compound; symmetry; functional; result
monoclinic Zn4Ag5Mg; P2_1, No. 4; r2SCAN, for the best-conducting or the mean polarisation; lowest plasmon energy (best-conducting or mean polarization) 8.44 eV
trigonal Mg5CaSb2As2; P-3m1, No. 164; r2SCAN+rVV10; "hole effective mass in the heaviest direction 8.60 m₀; minimum energy separation to the next conduction band for states near the CBM 0.23 eV; limited density-of-states mass m_de for electrons 1.58 m₀"
orthorhombic sodium tantalum oxide; Imma, No. 74; r2SCAN+rVV10, averaged at 300 K; average hole effective mass 1.834 m₀
tetragonal Sn4CuTlTe5; I-4, No. 82; r2SCAN; E_form -0.20 eV atom⁻¹